Simulation summary

When the band of the up-and-down vibration of H bonded to three Mo (mixed with the in-plane vibration of H bonded to three Mo; one mode per cell) at the reacting site after the step C5H5* → C5H4* + H* (earlier: Cp is adsorbed alone) on bare (110)-oriented Mo (1.1 nm² surface cell) is calculated with r2SCAN+rVV10 (remark: the product may have lower forms), the weight of the assigned motion in the band is 66 %.

When the band of the bend of CH bonded to two C and Ru (mixed with the C-C stretch of CH bonded to two C and Ru; the 4th highest in wavenumber of 6 such; 2 modes per cell) at the reacting site after the step RuCp2 → Ru(C5H5)* + C5H5* on bare (111)-oriented Ir (1.0 nm² surface cell) is calculated with r2SCAN+rVV10 (remark: the product may have lower forms), the weight of the assigned motion in the band is 54 %.

When the band of the bend of OH bonded to Ga and Si (one mode per cell) at the reacting site before the step Ga-O-H* + HfCl4 → Ga-O-HfCl3* + HCl (earlier: GaMe3 binds at O-H and loses Me as CH4, then H2O replaces the grafted group's Me with OH, releasing CH4 (twice)) on low-cristobalite SiO2(101) (single-silanol coverage: 4.9 nm⁻²) (1.6 nm² surface cell) is calculated with r2SCAN+rVV10, the weight of the assigned motion in the band is 72 %.

When the band of the rock of CH3 bonded to Al and Hf (mixed with the rock of CH3 bonded to Al; 2 modes per cell) at the reacting site after the step O-H* + AlMe3 → O-AlMe2* + CH4 on hydroxylated (-111) surface of monoclinic HfO2 with 2.3 terminal OH/nm² and 2.3 bridging OH/nm² (1.3 nm² surface cell) is calculated with r2SCAN+rVV10 (remark: the product may have lower forms), the weight of the assigned motion in the band is 53 %.

We ran r2SCAN+rVV10 on the band of the Hf-O stretch of OH bonded to Hf and Zr (mixed with the bend of OH bonded to Hf and Zr; Hf-O stretch of O bonded to Hf and two Zr; one mode per cell) at the reacting site after the step O-H* + HfCl4 → O-HfCl3* + HCl on hydroxylated monoclinic ZrO2(-111) (bridging OH density 4.5 nm⁻²) (1.3 nm² surface cell) (remark: the product may have lower forms; less sure, as it couples to atoms that were held) and found that its weight of the assigned motion in the band is 31 %.

We ran r2SCAN+rVV10 on the band of the rock of CH3 bonded to C (mixed with the twist of CH2 bonded to C and Zn; the lower in wavenumber of 2 such; 2 modes per cell) at the reacting site before the step O-H* + O-ZnEt* → (O)2Zn* + C2H6 (earlier: ZnEt2 binds at O-H and loses Et as C2H6) on amorphous InGaZnO4 surface carrying 6.9 × 10¹⁴ OH/cm² (1.2 nm² surface cell) (remark: one small patch, and a learned potential made the glass) and found that its weight of the assigned motion in the band is 46 %.

When the band of the Al-Mo stretch of Mo bonded to three Al, two Cl and two O (mixed with the motion of the slab's own bonds; one mode per cell) at the reacting site after the step MoO2Cl2 → MoO2Cl* + Cl* on bare (111)-oriented Al (1.1 nm² surface cell) is calculated with r2SCAN+rVV10 (remark: the product may have lower forms; less sure, as it couples to atoms that were held), the weight of the assigned motion in the band is 55 %.

When the band of the Si-Si stretch of SiH3 bonded to Si (mixed with the motion of the slab's own bonds; one mode per cell) at the reacting site after the step Si2H6(g) → Si2H5* + H* (at the two atoms of one dimer (bare Si and bare Si)) on otherwise H-passivated Si(001)-(2×1) surface (2.4 nm² surface cell) is calculated with r2SCAN+rVV10 (remark: the product may have lower forms), the weight of the assigned motion in the band is 52 %.

We ran r2SCAN+rVV10 on the band of the skeletal bend at Al bonded to three F and three O (mixed with the motion of the slab's own bonds; Al-F stretch of F bonded to three Al; 2 modes per cell) on fluorinated α-Al2O3(1-102), with 8.2 terminal F and 8.2 bridging F per nm² (1.2 nm² surface cell) (remark: less sure, as it couples to atoms that were held) and found that its weight of the assigned motion in the band is 20 %.

We ran r2SCAN+rVV10 on the band of the rock of NH2 bonded to Si (mixed with the bend of NH bonded to two Si; the lower in wavenumber of 2 such; one mode per cell) at the reacting site before the step N-MoF5* + NH3 → N-MoF4(NH2)* + HF (earlier: MoF6 binds at N-H and loses F as HF; one surface proton had also moved) on (0001) surface of β-Si3N4 bearing 6.0 NH2 and 6.0 NH per square nanometer (1.5 nm² surface cell) and found that its weight of the assigned motion in the band is 63 %.

We ran r2SCAN+rVV10 on the band of the rock of CH3 bonded to Si (the higher in wavenumber of 2 such; 2 modes per cell) at the reacting site after the step SiMe3(NMe2) → SiMe3* + NMe2* on bare La2O3(0001) in its hexagonal phase (1.2 nm² surface cell) (remark: the product may have lower forms) and found that its weight of the assigned motion in the band is 76 %.